DFT results

crystal	symmetry	system	method	remark	result
Sb2STeSe	P2/m	-	LDA	-	calculated E<sub>g</sub> 0.00 eV
Ga<sub>3</sub>PSb<sub>2</sub>	P3m1	+3% shear, axes [0001] and [11-20]	PBEsol	-	frequency of the lowest Γ-point optical mode (negative values denote imaginary frequencies) 39.70 1/cm
La3Tl3S3TeSe2	Cm	+3.6% shear strain between [100] and [010]	HSE06	-	calculated E<sub>g</sub> 2.39 eV
NiCu<sub>2</sub>I<sub>4</sub>	I-42m	-	PBEsol+SOC	-	net magnetic moment μ 0.00 μB/atom
Sn2Bi2Te5	Cm	-	HSE06	-	calculated E<sub>g</sub> 0.00 eV
SnTi<sub>2</sub>Sr<sub>3</sub>O<sub>9</sub>	P-3m1	-	MACE-MPA-0 (machine-learned potential)	-	formation energy from the elements -2.98 eV atom⁻¹
NbTaSi<sub>2</sub>As<sub>2</sub>	P4mm	-	PET-OMat-S (machine-learned potential)	-	formation energy from the elements -0.55 eV atom⁻¹
Hg<sub>3</sub>K<sub>3</sub>Rb<sub>3</sub>Te<sub>2</sub>Se	Imm2	-	PBEsol+D3(BJ)	doubtful	m<sub>e</sub>* 0.40 m0